First-principles data

GGA-PBEsol run on diffusion of Al along the (11-23)[1-100] symmetric tilt GB in hcp Ru (remark: the same calculation in r2SCAN missed its lab check) finished: diffusion barrier of the Al_RuV_Ru pair along [1-100] = 1.36 eV, diffusion barrier of the Al_RuV_Ru pair along [11-2-2] = 1.51 eV, Em^[1-100] (Al interstitial/interstitialcy) = 0.54 eV, Em^[11-2-2] (Al interstitial/interstitialcy) = 1.14 eV